First-principles data

[r2SCAN] alpha-Zr₅Si₄: calculated density = 5.67 g cm⁻³, E_compound − E_competing phases = 0 meV/atom, atomisation energy per atom = 6.19 eV/atom, electronic density of states at the Fermi level N(E_F) = 0.52 per eV per atom; vs measured: density = 5.682 g/cm³ (X-ray)
[r2SCAN] LaY₁₅Si₁₆ (Cmm2, #35): calculated density = 4.54 g cm⁻³, E_compound − E_competing phases = 10 meV/atom, atomisation energy per atom = 5.28 eV/atom, electronic density of states at the Fermi level N(E_F) = 0.48 per eV per atom
[PBEsol] Ca7Ag16HgTe16 (C2): calculated density = 6.74 g cm⁻³, E_compound − E_competing phases = 35 meV/atom, electronic density of states at the Fermi level N(E_F) = 0.05 per eV per atom
[r2SCAN] Sc₃₁HfAg₃₂ (Im3̄m, #229): calculated density = 6.54 g cm⁻³, E_compound − E_competing phases = 10 meV/atom, atomisation energy per atom = 3.74 eV/atom, electronic density of states at the Fermi level N(E_F) = 0.71 per eV per atom
[B3LYP] CuMg₂₆Se₂₇ (Fm3̄m, #225): calculated density = 4.13 g cm⁻³, E_compound − E_competing phases = 144 meV/atom
[r2SCAN] La3Ga8 (Immm): calculated density = 6.65 g cm⁻³, E_compound − E_competing phases = -9 meV/atom, atomisation energy per atom = 3.86 eV/atom, electronic density of states at the Fermi level N(E_F) = 0.27 per eV per atom
[r2SCAN] Ho2NiIn (P4/mmm): calculated density = 9.42 g cm⁻³, E_compound − E_competing phases = 44 meV/atom, electronic density of states at the Fermi level N(E_F) = 0.50 per eV per atom
[r2SCAN] Ti₂PdCu₂ (Immm, #71): calculated density = 7.74 g cm⁻³, E_compound − E_competing phases = 75 meV/atom, atomisation energy per atom = 4.50 eV/atom, electronic density of states at the Fermi level N(E_F) = 0.61 per eV per atom